wurtzite AlN [P63mc], vanadium (V, which isn't a vacancy) on Al's site, charge -1, spin 3/2, about C1 symmetry, nucleus: V with 4 N at 2.06 to 2.11 Å, part of the defect and with the most spin by DD-PBE0 on HSE06 geometries (remark: transition-metal guests' couplings missed their lab check; the orbital term is left out, and may be large) -> isotropic ⁵¹V hyperfine coupling a -88.3 MHz, axial ⁵¹V hyperfine coupling b (A∥ = a + 2b) 10.3 MHz
4H-SiC [P63mc], Cl on C's site next to vanadium (V, which isn't a vacancy) on Si's site, 4H polytype, charge -1, spin 3/2, on the hexagonal site of C and the hexagonal site of Si, about Cs symmetry, nucleus: V with 3 C at 1.99 to 2.00 Å and 1 Cl at 2.34 Å, part of the defect and with the most spin by PBEsol on HSE06 geometries (remark: transition-metal guests' couplings missed their lab check; the orbital term is left out, and may be large) -> isotropic ⁵¹V hyperfine coupling a 61.2 MHz, axial ⁵¹V hyperfine coupling b (A∥ = a + 2b) 37.5 MHz